{"compound": "Pt2Co3In3", "space_group": "#189", "method": "PET-OMat-S (machine-learned potential)", "cell volume per atom [Å³ per atom]": 17.0}
{"compound": "pyrite-type lead dioxide", "system": "ε_[001] = +4.5%, uniaxial", "method": "TM", "E_strain [meV/atom]": 9.895, "stress along the uniaxial loading direction (positive for tension) [GPa]": 5.596}